r²SCAN, with independent particles predicts that cubic TmCu4Ag in #216 (gap: HSE06, wavelength: 225, period: 100, width: 30, height: 150) has a film's refractive index n at 225 nm of 1.66 and a film's extinction coefficient k at 225 nm of 1.87.